With r²SCAN, we obtain for the (211) facet of tetragonal Na<sub>3</sub>Nb<sub>4</sub>O<sub>12</sub>Sr (P4<sub>2</sub>mc) an E<sub>surf</sub> of 1.30 J m⁻².
Calculations on the (0001) facet of hexagonal Ge<sub>3</sub>Mn<sub>5</sub> (P6<sub>3</sub>/mcm) with r²SCAN yield a WF of 3.99 eV.
Calculations on the (100) facet of monoclinic CaO<sub>5</sub>SiTi (C2/c) with r²SCAN yield an E<sub>surf</sub> of 0.79 J m⁻².
With r²SCAN, we obtain for tetragonal Co<sub>15</sub>Ni<sub>2</sub>Pb (P4/nmm) a largest site-resolved magnetic moment of 2.01 μB, a magnetization of 1.55 T, an absolute DOS spin polarization at E<sub>F</sub> of 56 % and an E(lowest non-FM order) − E(FM) of 25 meV per magnetic atom.
With HSE, we obtain for Ba9Sc2Hf6O23F2 (I4/mmm) a calculated E<sub>g</sub> of 4.42 eV.
With r²SCAN, we obtain for cubic MgO<sub>6</sub>Ra<sub>2</sub>W (Fm-3m) a volume of 14.0 A^3/atom.
With r2SCAN+rVV10, we obtain for Ag2MgBe3Al2Te8 (P1) a mass per unit volume of 5.07 g cm⁻³ and a cohesive energy of 3.43 eV atom⁻¹.
Calculations on rhombohedral MgNi<sub>7</sub>O<sub>16</sub>Sn<sub>4</sub> (R-3m) with HSE (remark: the magnetic order is undecided) yield a largest site-resolved magnetic moment of 1.71 μB and a magnetization of 0.00 T.
Calculations on cubic CuO<sub>4</sub>Tc (P-43m) with r2SCAN+U+rVV10 yield a bulk modulus of 94 GPa.
With r²SCAN, we obtain for chalcopyrite CuGaTe<sub>2</sub> a volume of 27.3 A^3/atom.
With r2SCAN+U+rVV10, we obtain for the (001) surface of MoSiO5 (P4/n) an ionisation energy of 8.59 eV.
Calculations on PtIrSe2IF (P-1) with rev-vdW-DF2 yield a volume of 24.6 A^3/atom.